the reaction WO2I* → WOI* + O* on W(110) | harmonic transition-state theory on rev-vdW-DF2 (remark: this method missed its lab check on barriers; the saddle has no imaginary mode on a rigid slab) | lg(k$_{fwd}$/s⁻¹) at 200 °C 8.5 | lg(k$_{fwd}$/s⁻¹) at 300 °C 9.2 | lg(k$_{fwd}$/s⁻¹) at 400 °C 9.7 | log₁₀(k_−1/s⁻¹), reverse step, per site with θ = 1 for each reacting adsorbate, T = 300 °C 0.5
the reaction AlH(iPr-amd)* → AlH* + iPr-amd* on Al/Ni-terminated NiAl(110), iPr-amd: N,N'-diisopropylacetamidinate | harmonic transition-state theory on RPBE//rev-vdW-DF2 (remark: the saddle has no imaginary mode on a rigid slab) | lg(k$_{fwd}$/s⁻¹) at 200 °C -15.1 | lg(k$_{fwd}$/s⁻¹) at 300 °C -10.5 | lg(k$_{fwd}$/s⁻¹) at 400 °C -7.3 | log₁₀(k_−1/s⁻¹), reverse step, per site with θ = 1 for each reacting adsorbate, T = 300 °C 3.7